Calculated properties

* tetragonal AlInP₂(100) [zincblende (110)] on top of rhombohedral Ba₃Nb₂O₈(011̄5): r2SCAN+rVV10 with HSE06 band edges barrier height for holes going from the film to the substrate 2.94 eV, barrier height for electrons going from the substrate to the film -1.06 eV
* Er3Si5 on Si(001): r²SCAN interfacial energy 0.942 J m-2
* C49 ZrSi₂(010)/face-centered cubic Au(100), fit 4: r2SCAN+rVV10 W_sep 2.91 J m-2, shortest film–substrate distance 2.55 Å, ΔΦ (film relative to the substrate) -0.865 eV
* orthorhombic NiGe(001)/chalcopyrite AgInTe₂(001): r2SCAN+rVV10 shortest film–substrate distance 2.49 Å, dipole potential step across the interface -0.763 eV
* RuAl(110)/YOF(0001) interface: r2SCAN+rVV10 with HSE06 band edges electron Schottky barrier 3.07 eV
* Fm-3m Pt(111) on P21 HfZrO4(10-2) [ferroelectric hafnia (210)]: r2SCAN+rVV10 (remark: this method failed a lab check: work of separation) W_sep 1.56 J m-2
* monoclinic NbTe₂(201̄)/rhombohedral RbNdO₂(0001): r2SCAN+rVV10 with HSE06 band edges (remark: this method failed a lab check: a barrier's change between two metals on one substrate; 4f levels left out) electron Schottky barrier 4.05 eV, hole Schottky barrier 0.738 eV
* CdCl2 on MoSi2N4: r2SCAN+rVV10 with HSE06 band edges (remark: this method failed a lab check: barrier for holes) barrier height for holes going from the bottom layer to the top layer 3.00 eV
* ZrO₂ covered by Os₃Sr: r2SCAN with HSE06 band edges (remark: a learned potential made the glass; doubtful) hole Schottky barrier 4.34 eV
* Ba₂CaP₂ (P2₁/c): G0W0@r2SCAN offset of the lowest direct bandgap above the fundamental bandgap in one-shot GW before excitonic corrections 0.00 eV
* ZrC(100)–1L HfS₂ interface: r2SCAN+rVV10 ideal work of separation (unrelaxed) 0.648 J m-2, interfacial spacing 2.98 Å, contact work function 3.97 eV, vacuum level change (sheet-covered minus bare surface) 1.09 eV
* cubic Xe(110) on top of monoclinic As₂Te₃(201): r2SCAN+rVV10 with HSE06 band edges barrier height for holes going from the film to the substrate -3.10 eV, barrier height for electrons going from the substrate to the film 3.20 eV
* monoclinic HfS₃(001) on top of monoclinic TaON(100): r2SCAN+rVV10 with HSE06 band edges barrier height for holes going from the film to the substrate 1.01 eV, barrier height for electrons going from the substrate to the film -0.128 eV
* Ti5Si2Sb2 (Cmce), partner: Mg(0001), face: (0 0 1): r2SCAN+rVV10 r2SCAN+rVV10 work of adhesion Wad with Mg(0001) 1.58 J m-2
* orthorhombic Si₂CN₄(100) on top of cubic GaSb(110): r2SCAN+rVV10 with HSE06 band edges barrier height for holes going from the film to the substrate -2.26 eV, barrier height for electrons going from the substrate to the film 2.89 eV
* hexagonal CdS(112̄0) on top of rhombohedral Al₂O₃(011̄2), fit 3: r2SCAN+rVV10 with HSE06 band edges barrier height for holes going from the film to the substrate 1.72 eV, barrier height for electrons going from the substrate to the film -4.28 eV
* orthorhombic IrSi(011)/tetragonal ZnF₂(101): r2SCAN+rVV10 (remark: this method failed a lab check: work of separation) W_sep 1.25 J m-2
* CsAlO₂ (Fd3̄m): r²SCAN net spin moment 0.0 μ_B/atom
* I41/a CaMoO4(001) on Fd-3m Si(100): r2SCAN+rVV10 W_sep 1.47 J m-2, shortest film–substrate distance 1.65 Å, dipole potential step across the interface -0.286 eV
* Fm-3m TiN(100) on Immm CsO(013), fit 2: r2SCAN+rVV10 shortest film–substrate distance 3.26 Å, dipole potential step across the interface 1.86 eV
* I4/mmm SnF4(001) on Fm-3m PbS(110), fit 2: r2SCAN+rVV10 with HSE06 band edges barrier height for holes going from the film to the substrate -5.44 eV, barrier height for electrons going from the substrate to the film -0.342 eV
* PbI2 on HfSSe: r2SCAN+rVV10 with HSE06 band edges (remark: this method failed a lab check: barrier for holes) barrier height for holes going from the bottom layer to the top layer 0.590 eV
* rhombohedral ScBO₃(101̄4)/rhombohedral BaGeF₆(011̄2): r2SCAN+rVV10 W_sep 0.883 J m-2, shortest film–substrate distance 2.18 Å, dipole potential step across the interface 0.512 eV
* cubic TaC(100)/cubic InAs(100): r2SCAN+rVV10 with HSE06 band edges (remark: this method failed a lab check: a barrier's change between two metals on one substrate) electron Schottky barrier -0.483 eV, hole Schottky barrier 0.774 eV